First-principles data

crystal, case, method, remark, result
F-terminated m-HfO₂(-111) (18.3 F nm⁻²), "surface F atom (bonded to 3 Hf; 3.6 Å below the adsorbate-free surface's top heavy atom; one of 2 alike) beside intact adsorbed HfI4, adsorbate coverage of 0.76 per nm²", HSE06 ΔSCF on r2SCAN+rVV10 geometries, "its lab check passed, but had no case like this; the surface is metastable, as it has a lower form; at best metastable, as a reacted form is lower; a bond of the surface opens", binding energy Eb of the fluorine 1s level with respect to the vacuum level of the surface without adsorbates (calibrated to one measured line) 692.65 eV
GaAs (gallium arsenide), "complex formed by an As monovacancy and Ga-site Be, magnetic moment 1 μB in charge state +1 and 0 μB in charge state 0, metastable configuration in charge states +1 and 0", HISS, one charge is never the lowest (negative U); from an extrapolated curve; such values missed their lab check, "lattice relaxation energy in charge state +1, starting from the relaxed structure of charge state 0 0.88 eV"
first intermediate in H₃PO₄-induced Ti–O bond rupture in water for a Ti(OH)F₂–OTi(OH)₃ cluster representing TiO₂, "3 further explicit waters, etchant at 1 mol/L, a path on which the metal first binds the new group; at this point: with the bond whole and a new group other than water on the metal", ωB97M-V/SMD//B3LYP-D4, -, Wiberg bond index of the Ti–O bond to the leaving group 1.12; IAO atomic charge at the Ti centre 1.55 e; q_IAO(leaving O) -0.66 e
clean Ir(111), "ordered monolayer of the thiol C12H10S (R-SH → RS* + ½ H2, R = biphenyl-4-yl), coverage 5.24 molecules nm⁻², 2 per surface cell", rev-vdW-DF2, this kind of calculation missed its lab check; such changes were mostly too negative, work function change upon coating -2.75 eV
clean Co(0001), "Co atom (bonded to 2 C, and to 4 Co of the surface) of intact adsorbed CoCp2, adsorbate coverage of 1.19 per nm²", r2SCAN on r2SCAN+rVV10 geometries, "partly dissociated, with a bond stretched by over 18%; at best metastable, as a reacted form is lower", "Bader atomic charge q(Co) in the electronic ground state 0.44 e; net Bader charge of the core-ionized cobalt atom, core-hole charge included 0.25 e; Co local magnetic moment (spin part, ground state) 1.96 μ_B; μ_spin(Co) with the core hole 0.53 μ_B; change in adsorbate Bader electron population from the ground state to the core-hole state (overestimates electron transfer) 1.10"
baddeleyite (ZrO₂), "complex formed by Zr-site Sr and Zr-site Al, ground-state configuration in each charge state", HSE06, not checked against measurements, "lowest of the three principal elastic dipole components, charge -3, Fermi level pinned to the VBM (positive = lattice dilation) 1.5 eV; middle eigenvalue of the elastic dipole tensor, charge state -3, EF at the valence band maximum (positive for lattice expansion) 5.4 eV; highest elastic dipole principal value for the defect with charge -3, Fermi level at the top of the valence band (expansion positive) 25.3 eV"
a single W adatom on two layers of pseudomorphic Ru on Rh(111), -, PBEsol, the same calculation in r2SCAN+rVV10 missed its lab check on metal adatoms; the added element's arrangement is assumed, "adatom adsorption energy, E_ads = E(slab+atom) − E(slab) − E(atom) -7.434 eV"
"silylated SiO₂ (α-cristobalite, (101) face) with 2.4 –OSi(CH₃)₃ and 2.4 residual OH per nm²", "Si atom (in a molecule with no bond to the surface; bonded to 3 O and C) of intact adsorbed Si(nPr)(OMe)3, adsorbate coverage of 0.61 per nm²", r2SCAN ΔSCF on r2SCAN+rVV10 geometries, not checked against measurements; one of several forms of this termination, core-level Si 2p3/2 binding-energy shift (relative to Si bonded to 3 O and C in gaseous Si(nPr)(OMe)3) -0.29 eV; initial-state part of the Si 2p3/2 shift (relative to Si bonded to 3 O and C in gaseous Si(nPr)(OMe)3) 0.45 eV; final-state (screening) part of the Si 2p3/2 shift (relative to Si bonded to 3 O and C in gaseous Si(nPr)(OMe)3) -0.74 eV
zinc blende GaN with Be on 25% of the cation sites and Sn on 25% of the cation sites, "stress-free, one quasi-random Ga24Be12Sn12N48 cell", r2SCAN+rVV10, not checked against measurements, ΔE relative to wurtzite 14.6 meV per formula unit
Hf(NH₃)Cl₃* → Hf(NH₂)Cl₃* + H* on Hf/N-terminated HfN(100), -, rev-vdW-DF2, this method puts whole depositions too far uphill, "energy change of the surface reaction, each species adsorbed on its own -1.69 eV"
reaction of H₂O₂ with Si(OH)(GeH₃)₂(SiH₃) in water to give H₂O and Si(OH)(GeH₃)(SiH₃)(OGeH₃), "un-ionized molecules at 1 M in pure water, without explicit solvation", PBE0-D3(BJ)/SMD//B3LYP-D4, checked against only a few measurements, ΔG at 25 °C -422.3 kJ mol⁻¹
amorphous In-Ga-Zn-O (In:Ga:Zn = 2:3:1), "O atom (neighbours Ga at 1.85 Å (which has 5 O), Ga at 1.89 Å (5 O), Zn at 2.18 Å (4 O); 2.87 Å from the defect) at an O vacancy holding one H (charge -1; as H on metal; the missing O was bonded to 1 In, 1 Ga and 1 Zn; nearest metals In at 1.8 Å, Zn at 2.1 Å, Ga at 2.3 Å, In at 3.2 Å and In at 3.3 Å)", r2SCAN ΔSCF, "not checked against measurements; a learned potential made the glass; it may ionize in a larger cell; metals trap two of the electrons, and in HSE06 such forms are almost never as stable as charge +1; includes a lasting rearrangement of the glass; without the cell's charged background, about 0.2 eV higher per unit of positive charge", "EB(O 1s) − ⟨EB(O 1s, defect-free film)⟩ -0.29 eV"